{"compound": "MgCdO2", "space_group": "P4/nmm", "method": "HSE06", "conduction-band effective mass [mₑ]": 0.28}
{"compound": "MgCrIn4Se8", "space_group": "R3m", "method": "HSE06", "computed band-gap energy [eV]": 0.0}
{"compound": "WAl2Mo2C5", "space_group": "R3m", "method": "r²SCAN", "density of states N(E) averaged over approximately E_F ± 0.2 eV [states/eV per atom]": 0.355}
{"compound": "SiGeC2", "space_group": "P3m1", "system": "at 2 GPa", "method": "HSE06", "computed minimum direct energy gap [eV]": 4.292, "directional harmonic mean hole mass ⟨1/m_h*⟩⁻¹ [mₑ]": 0.553}
{"compound": "TaIr3Ga2", "space_group": "P4/mmm", "system": "at 5 GPa", "method": "SevenNet-l3i5 (machine-learned potential)", "V/N [A^3/atom]": 15}
{"compound": "RbMgCrI6", "space_group": "P312", "method": "HSE06", "remark": "doubtful", "directional harmonic mean hole mass ⟨1/m_h*⟩⁻¹ [mₑ]": 0.773}
{"compound": "Ba2SrHgO4", "space_group": "P2/m", "method": "PBEsol", "θ_D^el [K]": 259.2}
{"compound": "Cd2MgSe3", "space_group": "Immm", "method": "HSE06", "formation energy from the elements [eV per atom]": -0.9}
{"compound": "Zr4TaC4", "space_group": "I4/m", "method": "r²SCAN", "formation energy from the elements [eV per atom]": -0.9}
{"compound": "Ge2S3Te", "space_group": "P3m1", "method": "rev-vdW-DF2", "formation energy from the elements [eV per atom]": -0.2}
{"compound": "Sn2PtS6", "space_group": "P-3m1", "method": "DD-RSH-CAM", "computed minimum direct energy gap [eV]": 2.353}
{"compound": "MnZr3O8", "space_group": "R-3m", "method": "r²SCAN+rVV10", "magnetization M [μB per atom]": 0.2}